VB2 (I41/amd) | r²SCAN | net spin moment: 0.00 μB/atom
Sc2V2O7 (Fd-3m) | r²SCAN | net spin moment: 0.18 μB/atom